DFT results

PBEsol gives monoclinic AlGa₂In₃P₆ (space group Pm) a computed widest band gap in the vicinity of the Fermi level of 1.106 eV and a computed energy of the lowest unoccupied state relative to the highest occupied state of 1.106 eV.
r²SCAN+rVV10 predicts that a neutral Zn vacancy in BaCaZnTe3 (space group Cmcm) (36-atom cell, from the pure elements) (remark: doubtful: it includes the strain energy of another functional's geometry) has a defect formation energy of 2.57 eV.
LDA predicts that trigonal N₃ScY₂ (space group P-3m1) (remark: doubtful: it includes the strain energy of another functional's geometry) has a ΔEf of -2.12 eV atom⁻¹.
B3LYP gives kapellasite (Cl₂Cu₃H₆O₆Zn) a computed widest band gap in the vicinity of the Fermi level of 3.640 eV, a computed energy of the lowest unoccupied state relative to the highest occupied state of 3.640 eV and a highest spin magnetic moment among all atomic sites of 0.741 μ_B.
r2SCAN gives a (11-20)-oriented surface of rhombohedral BaLaNO (space group R3m) (11.3 Å slab) a surface energy per unit area of 0.85 J/m².
BEEF-vdW gives Sb replacing Sn (next to 6 Se) in monoclinic Ge₃SSe₄Sn₂ (space group Cm) (1 in every 6 substituted) (remark: doubtful: it includes the strain energy of another functional's geometry) a substitution energy of 1.19 eV.
PBEsol gives P replacing Sb (site 3 of 3) in monoclinic AlAsGa₂Sb₂ (space group P2) (1 in every 8 substituted) a substitution energy of -0.50 eV.
r²SCAN+SOC gives Pt substituting for Al (site 2 of 2) in D022 TiAl3 (space group I4/mmm) (1 in 27) a substitution energy of -0.82 eV.